Within GGA-PBEsol, V3WO8 (space group Cmmm) (on the lattice of Nb3WO8) is found to have a near-Fermi-level density of states (DOS, window half-width ≈ 0.4 eV) of 0.552 states/eV per atom, a near-EF spin polarization of 68.50 % and a largest single-site spin moment (m_max) of 1.192 μB.
tetragonal ZrHf3O8 (space group I-42m) (uniaxial [001] strain of +2%) was studied in HSE06@PBE, where its theoretical Eg (direct) equals 6.487 eV.
Ca3Pb (space group Pm-3m) (-1.6% uniaxial strain along [001]) was studied in AM05, where its mean Fermi speed equals 2.558 10⁵ m/s.
Al3P2As (space group Imm2) (+2.4% biaxial strain in the (001) plane) was studied in LDA, where its lowest optical phonon frequency at Γ (imaginary shown as negative) equals 112.0 1/cm and its direction-averaged optical dielectric constant equals 8.812.
half-Heusler ScNiSb (space group F-43m) was studied in LDA (remark: doubtful: the gap is so narrow that the bands may be inverted), where its electron band mass equals 0.80 m_0.
Within PBE+U, EuEr2S4 (space group Pnma) is found to have a cell parameter a of 11.96 Å, a unit-cell edge length b of 3.958 Å and a length of lattice vector c of 14.23 Å.
Within HSE06@PBE, InSbSe2Te (space group R3m) (+2% biaxial strain in the (0001) plane) (remark: doubtful: the step to a band edge, which was taken from another method's bands, may not hold here) is found to have a theoretical band gap of 0.24 eV.
Within GGA-PBE, La2Y3LuO9 (space group Cm) (-1% biaxial strain in the (100) plane) is found to have a V/N of 14.7 A^3/atom.